Simulation summary

Formula & Space group & Case & Functional & Remark & Result \\
\hline
NiPdAg3 & P2/m & under 8 GPa pressure & HSE06 hybrid DFT & doubtful & volume 15 Å³/atom \\
D022 Pd3V & I4/mmm & - & vdW-DF2 & without LO-TO splitting & highest phonon wavenumber at q = 0 (without LO–TO splitting) 187 cm-1 \\
PdHfHg & P4/nmm & - & DFT (PBEsol) & - & density of states within about 0.2 eV of the Fermi energy 0.508 states/eV per atom \\
InCuAg2 & Pmmm & - & BEEF-vdW & - & density of states within about 0.2 eV of the Fermi energy 0.295 states/eV per atom; average Fermi velocity 11.47 10⁵ m/s \\
NbOClBr2 & C2 & uniaxial strain ε = -0.8% along [100] & rVV10 & - & E_strained − E_unstrained 0.134 meV per atom; uniaxial stress σ (positive in tension) -0.219 GPa \\
AlTaO4 & P2/c & on the lattice of AlVO4 & DFT (PBEsol) & without LO-TO splitting & highest phonon wavenumber at q = 0 (without LO–TO splitting) 962 cm-1 \\
full-Heusler SnPd2Hf & - & under biaxial strain of +1.6% in the (001) plane & r²SCAN+D3(BJ)+SOC & - & computed band gap 0.0 eV \\
AlZnCuPd & P4mm & - & r2SCAN meta-GGA & - & computed band gap 0.0 eV \\